Computed values

Q: What does HSE06 give for Sn2C (space group I-4m2)?
A: The volume is 21.6 Å³/atom.

Q: What does r²SCAN+D3(BJ) give for Al2S2ClBr (space group Cm)?
A: The volume is 25.0 Å³/atom.

Task: estimate the r²SCAN+SOC result for orthorhombic Ba2HfTiRh2P4 (space group C222).
Answer: formation energy -1.22 eV/atom

Task: estimate the GAM result for tetragonal Pd3FeAg2 (space group P4/mmm).
Answer: volume 16.5 Å³/atom

Task: estimate the RPA@r²SCAN result for cubic TaRuCoCu (space group F-43m).
Answer: formation energy -0.04 eV/atom

Task: estimate the r2SCAN result for orthorhombic HfRh2Zn (space group Immm).
Answer: volume 15.1 Å³/atom

Task: estimate the PBEsol+U+SOC result for monoclinic MgLaSc2Pt2 (space group C2/m).
Answer: density of states within about 0.4 eV of the Fermi level 0.781 states/eV per atom

Q: What does mBEEF give for orthorhombic Rb2K2SeS (space group Pmn21)?
A: The mean electron effective mass is 0.34 m_e.

Task: estimate the r2SCAN result for tetragonal Zn4SeS2Te (space group I-4) ((100)-plane biaxial strain: -1%).
Answer: lowest optical phonon at the zone centre (negative if imaginary) 73.71 cm⁻¹, mean electronic relative permittivity 6.348 and long-wavelength refractive index (mean over directions) 2.519

Task: estimate the r2SCAN result for monoclinic SnGe4 (space group C2/m).
Answer: density of states within about 0.4 eV of the Fermi level 0.037 states/eV per atom and highest zone-centre vibration of the computed cell 282.0 cm⁻¹

Q: What does PBEsol give for rhombohedral Ca2PBr (space group R-3m)?
A: The computed band gap is 1.42 eV.

Task: estimate the PET-OMat-S (machine-learned potential) result for trigonal Pb3STe2 (space group P-3m1).
Answer: formation energy -0.44 eV/atom